wurtzite AlN (P63mc), Si on Al's site next to a vacancy of N, charge -1, spin 1/2, about Cs symmetry, nucleus: Al with 3 N at 1.93 to 1.95 Å, 2.71 Å from the atom with the most spin, mean of 2 alike by PBEsol on HSE06 geometries (remark: the sign means little, as η is near 1) → ²⁷Al C_Q 5.55 MHz
alpha-alumina, Rh_i, charge +2, spin 1/2, about Ci symmetry, nucleus: Al with 6 O at 1.82 to 1.99 Å, 3.73 Å from the atom with the most spin, mean of 2 alike by DD-PBE0 on HSE06 geometries → ²⁷Al C_Q -3.97 MHz, net spin within the atom's Voronoi cell 0.003 electrons